First-principles data

With HSE06 on r2SCAN geometries, we obtain for an O atom (bonded to 4 Zn; 3.58 Å from the defect) at an O vacancy holding two H (charge 0; as two H on metals; the missing O was bonded to 2 Ga and 1 Zn; nearest metals Ga at 1.8 Å, Zn at 2.0 Å, Ga at 2.8 Å, Zn at 3.2 Å and Zn at 3.3 Å) in amorphous Ga-Zn mixed oxide with a molar Ga-to-Zn ratio of 1:5 (remark: such values missed their lab check; a learned potential made the glass; includes a lasting rearrangement of the glass) a quadrupole coupling C_Q of ¹⁷O of 2.24 MHz. Calculations on Ge on Al's site in ScAl in Pm-3m with RPBE on r2SCAN geometries (remark: not checked against measurements) yield a solution energy (against bulk Ge and bulk Al) of -0.08 eV. Calculations on the Y$_{Hf}$–C$_{O}$ center in monoclinic HfO$_{2}$ (charge +2, spin 1/2, on the O site with 3 Hf at a mean 2.08 Å, about C1 symmetry, nucleus: Hf with 7 O at 2.09 to 2.20 Å, 2.92 Å from the atom with the most spin) with HSE yield a net spin on the atom (in its Voronoi cell) of 0.010 electrons, a net s spin on the atom (in its PAW sphere) of 0.001 electrons, a net p spin on the atom (in its PAW sphere) of 0.001 electrons and a net d spin on the atom (in its PAW sphere) of 0.008 electrons. With r²SCAN, we obtain for a free-standing 0.94 nm diameter [110] nanowire of Al3Ti in I4/mmm (D022 structure, 24 atoms per repeat, as Al18Ti6, 300 K, current along the wire, by projection on atomic spheres) (remark: magnetic here, unlike the bulk, perhaps spuriously; another spin state competes) a share of the ballistic conductance (on the undercoordinated atoms) of 90.0 %.